compound, symmetry, system, functional, remark, result, experiment
"SnO2 doped to 10^15 cm⁻³ with gallium, grown at 800 °C in 10^−0.3 bar of hydrogen with the anion chemical potential a fraction 1 of the way from the anion-poor to the anion-rich limit, and subsequently annealed at 430 °C", -, -, VASP (PBEsol), "hydrogen from H2 or its compound with the anion, whichever gives it the lower chemical potential", Fermi level at 300 K 0.277 eV; acceptor level 0.147 eV; log10 of the solubility per cm³ 19.31; supersaturation -1.02 eV, -
Ba2BiSbO6, C2/m, species: O2, DFT (r2SCAN), -, energy to give off O2 4.97 eV per molecule; mass that the first step gives off as O2 3.4 %, -
"Cu(111) at −1.5% strain, 250 °C, 200 Pa", -, -, RPBE, counted from water less hydrogen, energy of adsorbed O 1.13 eV, -
orthorhombic germanium monoselenide, -, -, r2SCAN+D4, -, density 5.25 g/cm³; energy above competing phases 18 meV/atom, "density = 5.6 g/cm³ (orthorhombic, 298 K)"
"Si: the Si(001) surface with 1 Cl, 1 Ge and 3 Si added, structure facfaa", -, -, DFT (r2SCAN), -, energy from the start -1.79 eV, -
Pt2B, Pnnm, (110) surface, RPBE, -, adsorption energy of CH3 by RPBE 0.42 eV, -
sodium azide, #64, -, r2SCAN+rVV10, -, density 1.92 g/cm³; energy above competing phases 76 meV/atom; cohesive energy 3.98 eV/atom, "NaN3 (F5_1, trigonal, R-3m): density = 1.846 g/cm³"
SmThMg2 intermetallic, #225, -, DFT (r2SCAN), -, density 6.31 g/cm³; energy above competing phases 80 meV/atom; states at Fermi level 0.94 per eV per atom, -